Calculated properties

A C_O-Nb_Hf pair in monoclinic hafnium(IV) oxide [P2_1/c] (charge -2, spin 1/2, on the O site with 4 Hf at a mean 2.20 Å, about C1 symmetry, nucleus: O with 2 Hf at 2.03 to 2.09 Å and 1 Nb at 2.10 Å, 2.1 Å from the atom with the most spin) was studied in r2SCAN on HSE06 geometries, where its net spin on the atom (in its Voronoi cell) equals 0.037 electrons.